Calculations on a single Y adatom on bare NiSi(010), in the setting Pnma, whose b is the shortest axis with rev-vdW-DF2 (remark: the same calculation in r2SCAN+rVV10 missed its lab check on barriers; the adatom is metastable, as it's lower once it enters or rearranges the surface; it may sink or react before it hops; probably depends on the cell's size; the thin slab distorts; the surface is metastable, as it has a lower form) yield a second-lowest directional hopping barrier for surface diffusion of 1.312 eV.